Simulation summary

At the DFT-PBEsol level, Rh on Si's site paired with one Si vacancy in Rh2Si [Pnma] (remark: the same calculation in r2SCAN missed its lab check on diffusion in compounds) shows an E_f,eff (300 °C, stoichiometric composition) of 3.15 eV.
At the ωB97M-V//r2SCAN+rVV10 level, the reaction O-H* + Ru(EtCp)(dmpd) → O-Ru(EtCp)* + Hdmpd (Ru(EtCp)(dmpd) = (2,4-dimethylpentadienyl)(ethylcyclopentadienyl)ruthenium) on amorphous Al2O3 surface bearing 7.2 OH groups per nm² (1.11 nm² supercell) (remark: not checked against measurements; one patch of a glass that a learned potential made; the slab has a lower form) shows a reaction energy before product desorption, relative to the separated reactants of -0.33 eV, a reaction energy including product desorption, relative to the separated reactants of 0.51 eV and a desorption energy E_des of the gas-phase product of 0.84 eV.
At the r2SCAN-D4/SMD//B3LYP-D4 level, the aqueous reaction HCl + Ga(OH)2(OGaF2(H2O))(H2O) → GaF2Cl(H2O) + Ga(OH)3(H2O) (undissociated molecules at 1 mol/L in pure water, no explicit solvent) (remark: checked against only a few measurements) shows a G(products) − G(reactants) at 25 °C of -17.7 kJ mol⁻¹.
According to HSE06 on r2SCAN+rVV10 geometries, a Pca2_1 HfO2 (001) slab in vacuum (6 cation layers) (polar along c, each face carrying 2 H2O per 26 Å² cell, with 1 H⁺ fewer on the positive face and 1 more on the negative face) (remark: not checked against measurements) has a surface energy γ (mean of both faces, relative to the crystal and free H2O at 0 K) of -0.10 J/m², an energy with respect to the bulk monoclinic (P21/c) phase and isolated H2O at 0 K of 44.9 meV per cation and an E(parent bulk) − E(monoclinic P21/c bulk) of 72.4 meV per cation.
According to r2SCAN+rVV10, the band of the Si-O stretch of OH bonded to Si (mixed with the motion of the slab's own bonds; 4 modes per cell) on α-cristobalite SiO2(101) with 2.4 trimethylsilyl-capped oxygen atoms and 2.4 OH groups per nm² (cell area 1.6 nm²) (remark: such values missed their lab check in r2SCAN+rVV10; one of several forms of this termination) has a harmonic vibrational frequency (intensity-weighted average) of 956 cm-1 and a harmonic frequency of the deuterated isotopologue (D replacing H) of 935 cm-1.
At the PBEsol ΔSCF on r2SCAN+rVV10 geometries level, a surface Ru atom (bonded to 9 Ru, and to O and C of the adsorbate; level with the adsorbate-free surface's top heavy atom) beside reacted RuCpEt(CO)2 (split into C8H10ORu (on Ru) and CO (on Ru)) on pristine Ru(0001) (adsorbed at an areal density of 0.99/nm²) (remark: its lab check passed, but had no case like this; other products may be lower) shows a Ru 3d5/2 core-level binding energy (CLBE, Fermi-level reference, aligned to one measured peak) of 279.79 eV and a Ru 3d5/2 core-level shift with respect to the substrate line of -0.20 eV.
At the DD-RSH-CAM level, Ga on C's site in 3C-SiC [F-43m] (remark: this method missed its lab check) shows a lower end of the stable charge-state range of -1 e.
At the LAK on r2SCAN geometries level, Sb-doped 4H-SiC (P6₃mc, 1.3×10²¹ cm⁻³, 2.78% of C sites substituted) (neutral dopant in a periodic supercell, hexagonal site with 4 Si neighbors, undoped r2SCAN lattice parameters, 3m site symmetry, without SOC) (remark: not checked against measurements; another form is close in energy, and other methods may prefer it; the valence band edge is ill-defined) shows a doping-induced shift of the lowest sublevel of the split valence band edge of -0.263 eV, a spectral weight of the lowest sublevel of the split valence band edge of 61 %, a change in energy with doping of the next-to-lowest level arising from valence band edge splitting of 0.696 eV and a spectral weight of the second-lowest VBM-derived level of 33 %.
At the DFT-PBEsol level, randomly distributed substitutional Al on Ni sites in AlNi [Pm-3m] (defect-to-lattice-site ratio 11.8:100, corresponding to 24% of the nickel positions) (remark: a cell changed shape, which a film might not allow) shows a ρ_calc of 5.11 g/cm3 and a (V − V_perfect)/V_perfect at equal number of lattice sites (uncertainty ≥ 0.5 pp) of 8.8 %.
At the hybrid DFT (HSE06) level, C on Sb's site in orthorhombic Sb2Se3 [Pnma] (on the 4c site with 5 Se neighbours at a mean 2.84 Å, with the pure elements as reservoirs) (remark: not checked against measurements) shows a defect formation energy at mid-gap of 3.61 eV, an energetically most favorable charge state, Fermi level halfway between VBM and CBM of 1 e, a defect formation energy ΔHD,q (q = +1, EF = EV) of 2.88 eV, a defect formation energy ΔHD,q (q = 0, EF = EV) of 3.87 eV and a defect formation energy ΔHD,q (q = -1, EF = EV) of 5.16 eV.
At the RPBE level, AlRu [Pm-3m] (compression ∥ [100], all other σij = 0) (remark: past the first instability in r2SCAN) shows a compressive Cauchy stress at a compressive strain of 28% of 133.1 GPa and a compressive Cauchy stress at a compressive strain of 30% of 155.3 GPa.
At the r2SCAN+rVV10 level, isolated Mo_ad on Ir(111) with a 1/4 ML I adlayer (remark: this method missed its lab check on metal adatoms; the adatom is metastable, as it's lower once it enters or rearranges the surface; the slab's magnetism may be an artefact; the added element's arrangement is assumed) shows an adsorption energy relative to the free atom (negative = bound) of -5.335 eV.
At the ωB97M-V//ωB97X-D3(BJ) level, the gas-phase dissociation ZnCl(NMe2)⁺ → ZnCl + NMe2⁺ (remark: not checked against measurements; unsure, as CCSD(T) disagrees; a ground state's spin is unsure; the ion is taken intact, though it has a lower isomer) shows a dissociation energy (T = 0 K) of 3.74 eV.
According to scalar-relativistic ωB97M-V, a two-atom system of uncharged He and S in free space (vs. Ecm, classical scattering on the repulsive part of V(r), lowest state found) (remark: not checked against measurements) has a momentum-transport cross section for collisions at 100 eV of 1.08 Å², a momentum-transport cross section for collisions at 300 eV of 0.519 Å², a momentum-transport cross section for collisions at 1000 eV of 0.166 Å² and a momentum-transport cross section for collisions at 3000 eV of 0.0478 Å².
At the scalar-relativistic ωB97M-V level, a two-atom system of uncharged C and Nb in free space (lowest electronic state found, relative to the separated-atom limit) (remark: not checked against measurements) shows a two-body interaction energy at 1.5 Å separation of -4.445 eV.
At the r2SCAN+rVV10 level, the etch step *MoO2 + *Cl → MoO2Cl(g) (the Mo is an adatom, and takes Cl from the terrace) on Mo(110) + 3.6 Cl nm⁻² (terrace) (1.12 nm² surface cell) shows a Mo-Cl separation at the saddle point (bond formed in the reaction) of 2.37 Å, a r‡(Mo-Cl), shorter of two cleaved bonds of 4.09 Å, a r‡(Mo-Cl), longer of two cleaved bonds of 5.76 Å and a lower limit of the imaginary vibrational frequency at the transition state of 75 cm-1.